DFT results

Q: What does r²SCAN give for RhCo₂Te₆ (#12)?
A: The CIELAB lightness L* is 79, the CIELAB red-green coordinate a* is -1, the b* coordinate in CIELAB colour space is 3 and the C* value in CIELAB color space is 4.

Task: estimate the r²SCAN result for Au₆YSi₂ (#123).
Answer: CIELAB lightness L* 77, CIELAB red-green coordinate a* 4, b* coordinate in CIELAB colour space 2 and C* value in CIELAB color space 4

Q: What does r²SCAN give for Al₄Mg (#71)?
A: The CIELAB lightness L* is 95, the CIELAB red-green coordinate a* is 0.00, the b* coordinate in CIELAB colour space is 0.00 and the C* value in CIELAB color space is 0.00.

Task: estimate the r²SCAN result for Ca2AgAu3 (Cm).
Answer: CIELAB lightness L* 81, CIELAB red-green coordinate a* -7, b* coordinate in CIELAB colour space 0.00 and C* value in CIELAB color space 7

Task: estimate the r2SCAN+rVV10 result for Bi₂Ga₂Ca (#166).
Answer: CIELAB lightness L* 76, CIELAB red-green coordinate a* -2, b* coordinate in CIELAB colour space 0.00 and C* value in CIELAB color space 3

Task: estimate the r²SCAN result for Ta₂Lu₂O₇ (#227).
Answer: CIELAB lightness L* 38, CIELAB red-green coordinate a* 31, b* coordinate in CIELAB colour space 10 and C* value in CIELAB color space 33

Task: estimate the r²SCAN result for SnAu₃La₂Ge₄ (#115).
Answer: CIELAB lightness L* 81, CIELAB red-green coordinate a* 2, b* coordinate in CIELAB colour space 1 and C* value in CIELAB color space 2

Task: estimate the r²SCAN result for Al₂Sc₅ (#166).
Answer: CIELAB lightness L* 79, CIELAB red-green coordinate a* -1, b* coordinate in CIELAB colour space 4 and C* value in CIELAB color space 4

Q: What does r²SCAN give for La2Ag (I4/mmm)?
A: The CIELAB lightness L* is 82, the CIELAB red-green coordinate a* is 1, the b* coordinate in CIELAB colour space is 5 and the C* value in CIELAB color space is 5.

Task: estimate the r²SCAN result for GaIn₄Pt (#141).
Answer: CIELAB lightness L* 88, CIELAB red-green coordinate a* -1, b* coordinate in CIELAB colour space -3 and C* value in CIELAB color space 3

Task: estimate the r²SCAN result for GaRh₅Nb₂ (#55).
Answer: CIELAB lightness L* 82, CIELAB red-green coordinate a* 1, b* coordinate in CIELAB colour space -2 and C* value in CIELAB color space 2

Q: What does r²SCAN give for CuNi₂Ba₂ (#71)?
A: The CIELAB lightness L* is 76, the CIELAB red-green coordinate a* is 1, the b* coordinate in CIELAB colour space is 0.00 and the C* value in CIELAB color space is 1.